SnO2 (space group No. 186), +4.5% biaxial strain parallel to (0001) / PBE0@PBE / computed lowest direct band-gap energy E_dir 2.578 eV; vs experiment: SnO2 (P42/mnm): band gap = 3.7 eV (n-type)
MoTaS3Se (space group No. 156), +0.5% biaxial strain parallel to (0001) / DFT-LDA / DOS near EF (about ±0.2 eV) 0.423 states/eV per atom
Pt3Sc (space group No. 221), lattice fixed to that of ScGa3 / DFT (PBE) (remark: without LO-TO splitting) / highest optical phonon frequency at Γ 169 cm^-1
tetragonal BiOI (space group No. 129) / PBE+D3(BJ) / computed lowest direct band-gap energy E_dir 1.855 eV; vs experiment: smallest direct gap = 1.94 eV (298 K, optical absorption)